DFT results

Nb₃Sb₂S₆ [P6₃/mcm, #193], 121Sb Mössbauer parameters
functional: r2SCAN
Sb isomer shift δ (vs. InSb): -5.19 mm/s
quadrupole coupling eQV_zz at the Sb site: -12.66 mm/s
EFG Vzz (Sb): 28.9 ×10²¹ V/m²
EFG asymmetry (Sb): 0.00

Au5Sn2Sb2 [C2/m], 121Sb Mössbauer spectrum
functional: r2SCAN+rVV10
Sb isomer shift δ (vs. InSb): -2.09 mm/s
quadrupole coupling eQV_zz at the Sb site: -4.84 mm/s
EFG Vzz (Sb): 11.0 ×10²¹ V/m²
EFG asymmetry (Sb): 0.40

Pt₉Cr₂Sb [P4/mmm, #123], 121Sb Mössbauer parameters
functional: r2SCAN
Sb isomer shift δ (vs. InSb): 0.68 mm/s
quadrupole coupling eQV_zz at the Sb site: -1.44 mm/s
EFG Vzz (Sb): 3.29 ×10²¹ V/m²
EFG asymmetry (Sb): 0.00

PdAcSbH [P3m1, #156], 121Sb Mössbauer parameters
functional: r2SCAN
Sb isomer shift δ (vs. InSb): 1.55 mm/s
quadrupole coupling eQV_zz at the Sb site: 4.21 mm/s
EFG Vzz (Sb): -9.59 ×10²¹ V/m²
EFG asymmetry (Sb): 0.00

Y₆SbAs₃P₂ [C2/m, #12], 121Sb Mössbauer parameters
functional: r2SCAN
Sb isomer shift δ (vs. InSb): 1.37 mm/s
quadrupole coupling eQV_zz at the Sb site: 0.45 mm/s
EFG Vzz (Sb): -1.02 ×10²¹ V/m²
EFG asymmetry (Sb): 0.76

Ca₄SiSb [P4/mmm, #123], 121Sb Mössbauer parameters
functional: r2SCAN
Sb isomer shift δ (vs. InSb): 1.82 mm/s
quadrupole coupling eQV_zz at the Sb site: -0.15 mm/s
EFG Vzz (Sb): 0.35 ×10²¹ V/m²
EFG asymmetry (Sb): 0.00

Mg₂La₃SbO₉ [P2₁/c, #14], 121Sb Mössbauer parameters
functional: r2SCAN
Sb isomer shift δ (vs. InSb): 8.34 mm/s
quadrupole coupling eQV_zz at the Sb site: -0.44 mm/s
EFG Vzz (Sb): 1.00 ×10²¹ V/m²
EFG asymmetry (Sb): 0.53

Zr4ZnC2Sb [P-6m2], 121Sb Mössbauer spectrum
functional: r2SCAN
Sb isomer shift δ (vs. InSb): -0.01 mm/s
quadrupole coupling eQV_zz at the Sb site: 11.62 mm/s
EFG Vzz (Sb): -26.5 ×10²¹ V/m²
EFG asymmetry (Sb): 0.00